First-principles data

Compound & Case & Functional & Remark & Infrared intensity (per cell, field normal to the surface) [km/mol] \\
\hline
α-cristobalite SiO$_2$(101) slab bearing 4.9 single silanols (≡Si-OH) per square nanometer of surface & band of the O-H stretch of hydrogen-bonded OH bonded to Si (the higher in wavenumber of 2 such; one mode per cell) at the reacting site before the step O-Mo(NMe2)3* → O-MoH(NMe2)2* + MeN=CH2 (earlier: Mo(NMe2)4 binds at O-H and loses NMe2 as HNMe2), computational cell 1.6 nm² in area & rev-vdW-DF2 & not checked against measurements & 13 \\